First-principles data

PBEsol run on In3AuBa (I4mm, no. 107) finished: E_form = -0.52 eV atom⁻¹
r²SCAN run on yttrium orthoaluminate (Imma, no. 74) finished: E_form = -3.68 eV atom⁻¹ [experimental value: YAlO3 (perovskite, Pnma): formation enthalpy -1813.4 kJ/mol (298 K)]